r2SCAN gives amorphous Fe83P10C7 (remark: a learned potential made the glass) a modulus of elasticity in tension of 127.594 GPa.
r2SCAN gives Co-Zr glass (12 at.% Zr, balance Co) (remark: a learned potential made the glass; the density missed its lab check) a modulus of elasticity in tension of 126.452 GPa, a mean coordination by solid-angle shells of 12.510 and a mean bond length by solid-angle shells of 2.592 Å.
r2SCAN gives W-N glass (21 at.% N, balance W) (remark: a learned potential made the glass) a modulus of elasticity in tension of 218.854 GPa.
r2SCAN gives W-Al glass (22 at.% Al, balance W) (remark: a learned potential made the glass) a modulus of elasticity in tension of 194.876 GPa.
r2SCAN gives Zr4Zn glass (remark: a learned potential made the glass) a modulus of elasticity in tension of 61.503 GPa.
r2SCAN gives Mo-Cu-Ta-Al glass (24 at.% Cu, 21 at.% Ta and 13 at.% Al, balance Mo) (remark: a learned potential made the glass) a modulus of elasticity in tension of 125.123 GPa.
r2SCAN predicts that Fe-Co-B glass (30 at.% Co and 23 at.% B, balance Fe) (remark: a learned potential made the glass) has a modulus of elasticity in tension of 164.003 GPa.
r2SCAN predicts that amorphous Cu39Zr33Si28 (remark: a learned potential made the glass; the density missed its lab check) has a modulus of elasticity in tension of 119.290 GPa, a mean coordination by solid-angle shells of 11.600 and a mean bond length by solid-angle shells of 2.798 Å.
r2SCAN gives Cr3MnAl2 (P4mm, No. 99) a modulus of elasticity in tension of 211 GPa, a Poisson's coefficient ν of 0.13 and an A_U of 0.82.
r2SCAN predicts that Co-B glass (24 at.% B, balance Co) (remark: a learned potential made the glass) has a modulus of elasticity in tension of 168.116 GPa.
r2SCAN gives Cu-Mo glass (48 at.% Mo, balance Cu) (remark: a learned potential made the glass) a modulus of elasticity in tension of 106.157 GPa.
r2SCAN predicts that Fe-P glass (19 at.% P, balance Fe) (remark: a learned potential made the glass) has a modulus of elasticity in tension of 127.157 GPa.
r2SCAN predicts that Fe-Si-Zr glass (15 at.% Si and 13 at.% Zr, balance Fe) (remark: a learned potential made the glass; the density missed its lab check) has a modulus of elasticity in tension of 130.546 GPa, a mean coordination by solid-angle shells of 12.460 and a mean bond length by solid-angle shells of 2.658 Å.
r2SCAN gives Ti-Ta-Si-Zr glass (18 at.% Ta, 14 at.% Si and 12 at.% Zr, balance Ti) (remark: a learned potential made the glass; the density missed its lab check) a modulus of elasticity in tension of 97.566 GPa, a mean coordination by solid-angle shells of 12.180 and a mean bond length by solid-angle shells of 2.925 Å.
r2SCAN gives amorphous Zr75Ti18Si7 (remark: a learned potential made the glass) a modulus of elasticity in tension of 63.328 GPa.
r2SCAN gives amorphous Zr63B22Au15 (remark: a learned potential made the glass; the density missed its lab check) a modulus of elasticity in tension of 78.579 GPa, a mean coordination by solid-angle shells of 11.610 and a mean bond length by solid-angle shells of 2.969 Å.